Crystal, Symmetry, Case, Theory, Remark, Result, observed
TiCoSi, P-62m, "-3% strain along [1-100], no Poisson relaxation", DFT (PBEsol), -, DOS within ~0.2 eV of EF 0.691 states/eV per atom, -
AgCuZn2, P4/mmm, uniaxially strained by +3% along [110], DFT (PBE), -, DOS within ~0.2 eV of EF 0.254 states/eV per atom; mean Fermi speed 12.53 10⁵ m/s; elastic strain energy 2.366 meV per atom; applied uniaxial stress (σ > 0 for tension) 1.727 GPa, -
Ag4In2SnSb, Pmm2, at a pressure of 4.5 GPa, PBE+D3, -, DOS within ~0.2 eV of EF 0.376 states/eV per atom, -
WMoMnB2, Cmmm, under biaxial strain of -0.75% in the (001) plane, DFT (PBEsol), -, DOS within ~0.2 eV of EF 0.509 states/eV per atom; spin polarisation in the vicinity of the Fermi level 12.88 %; highest spin moment of any atom 1.786 μB; elastic strain energy 1.978 meV per atom; avg. in-plane stress (+ = tension) -4.042 GPa, -
TaNb3P4, Pmm2, -, DFT (PBEsol), "doubtful: the k-mesh, or the interpolation on it, may be too coarse", DOS within ~0.2 eV of EF 0.110 states/eV per atom, -
Ni, -, -, DFT (r2SCAN), -, DOS within ~0.2 eV of EF 1.231 states/eV per atom; mean Fermi speed 3.564 10⁵ m/s; spin polarisation in the vicinity of the Fermi level -76.90 %; highest spin moment of any atom 0.812 μB, "ordered moment = 0.6 μB (fcc, for Ni, 0 K, neutron diffraction)"
HfSi3C2Ge2, P3m1, -, DFT (PBE), -, DOS within ~0.2 eV of EF 0.325 states/eV per atom, -
HfTaNb2N4, C2/m, +2% uniaxial strain along [100], DFT (PBE), -, DOS within ~0.2 eV of EF 0.307 states/eV per atom; elastic strain energy 3.761 meV per atom; applied uniaxial stress (σ > 0 for tension) 5.552 GPa, -
Pb2TiNbO6, P4/mmm, -, DFT (LDA), -, DOS within ~0.2 eV of EF 0.242 states/eV per atom, -
Fe2Ni, P-3m1, "(10-10) biaxial strain, ε∥ = +1.5%, ε⊥ = 0", revPBE, -, DOS within ~0.2 eV of EF 1.168 states/eV per atom; mean Fermi speed 2.733 10⁵ m/s; spin polarisation in the vicinity of the Fermi level -63.95 %; highest spin moment of any atom 2.554 μB, -
NbP, P-6m2, under biaxial strain of -1.5% in the (10-10) plane, WC+SOC, -, DOS within ~0.2 eV of EF 0.322 states/eV per atom; mean Fermi speed 3.173 10⁵ m/s, -
AuCuSn2, P-3m1, "-4.5% strain along [1-100], no Poisson relaxation", DFT (PBE), -, DOS within ~0.2 eV of EF 0.336 states/eV per atom; mean Fermi speed 11.11 10⁵ m/s; applied uniaxial stress (σ > 0 for tension) -5.383 GPa, -
LaTiAl4, P6/mmm, "+4.5% strain along [11-20], no Poisson relaxation", r²SCAN+SOC, -, DOS within ~0.2 eV of EF 0.654 states/eV per atom; elastic strain energy 19.91 meV per atom; applied uniaxial stress (σ > 0 for tension) 6.641 GPa, -
AlNi, C2/m, -, DFT (PBE), -, DOS within ~0.2 eV of EF 0.386 states/eV per atom; mean Fermi speed 4.888 10⁵ m/s, -
Co2Si, P63/mmc, -, DFT (r2SCAN), -, DOS within ~0.2 eV of EF 0.750 states/eV per atom, -
InCrCN, P4/mmm, -, AM05, -, DOS within ~0.2 eV of EF 0.576 states/eV per atom; mean Fermi speed 3.414 10⁵ m/s; spin polarisation in the vicinity of the Fermi level 57.72 %; highest spin moment of any atom 2.729 μB, -
NaLaNi4Si2, P-6m2, -, DFT (LDA), -, DOS within ~0.2 eV of EF 0.685 states/eV per atom, -
Ta2CSi, Pmc2_1, -, DFT (PBEsol), -, DOS within ~0.2 eV of EF 0.306 states/eV per atom, -
ScYN2, I4_1/amd, lattice parameters set to ScInN2 values, DFT (PBE), -, DOS within ~0.2 eV of EF 0.015 states/eV per atom, -
WMoN2, P3m1, under biaxial strain of -1% in the (0001) plane, RPBE, -, DOS within ~0.2 eV of EF 0.351 states/eV per atom, -
Zr3Ta3Ga4, Amm2, -, vdW-DF-cx, -, DOS within ~0.2 eV of EF 0.706 states/eV per atom, -
W3GaN, Pm-3m, -1.2% uniaxial strain along [001], DFT (PBEsol), -, DOS within ~0.2 eV of EF 0.475 states/eV per atom; elastic strain energy 3.370 meV per atom; applied uniaxial stress (σ > 0 for tension) -6.528 GPa, -
FeBiSbTe4, -, nanosheet, MS2, -, DOS within ~0.2 eV of EF 0.667 states/eV per atom; spin polarisation in the vicinity of the Fermi level -32.23 %; highest spin moment of any atom 3.046 μB, -
CaTi2PAs, P3m1, at 4 GPa, DFT (PBE), -, DOS within ~0.2 eV of EF 1.293 states/eV per atom, -
rock-salt HfN, Fm-3m, +2.4% biaxial strain in the (001) plane, optB88-vdW, -, DOS within ~0.2 eV of EF 0.310 states/eV per atom; mean Fermi speed 10.62 10⁵ m/s; elastic strain energy 25.33 meV per atom; avg. in-plane stress (+ = tension) 13.77 GPa, -
MnCoPd2, Pmmm, under biaxial strain of +1.2% in the (100) plane, DFT (PBE), -, DOS within ~0.2 eV of EF 0.844 states/eV per atom; mean Fermi speed 3.085 10⁵ m/s; spin polarisation in the vicinity of the Fermi level -64.07 %; highest spin moment of any atom 3.754 μB; elastic strain energy 3.679 meV per atom; avg. in-plane stress (+ = tension) 3.424 GPa, -
SrHfSe6, -, nanosheet, DFT (PBEsol), -, DOS within ~0.2 eV of EF 0.323 states/eV per atom, -
NaCd, Pmmn, uniaxially strained by -1.2% along [100], DFT (r2SCAN), -, DOS within ~0.2 eV of EF 0.366 states/eV per atom, -
CsTiBr3, P6_3/mmc, under biaxial strain of +1% in the (0001) plane, DFT (PBEsol), -, DOS within ~0.2 eV of EF 0.543 states/eV per atom; spin polarisation in the vicinity of the Fermi level 78.02 %; elastic strain energy 0.347 meV per atom; avg. in-plane stress (+ = tension) 0.295 GPa, -
TiAl, Cmcm, on the lattice of HfAl, DFT (LDA), -, DOS within ~0.2 eV of EF 0.902 states/eV per atom; mean Fermi speed 3.053 10⁵ m/s, -
NiPdSi2, P21/m, -, DFT (PBE), -, DOS within ~0.2 eV of EF 0.305 states/eV per atom, -
Sc2AgGeN4, P-6m2, "+2.25% shear, axes [0001] and [11-20]", revPBE, doubtful, DOS within ~0.2 eV of EF 0.190 states/eV per atom, -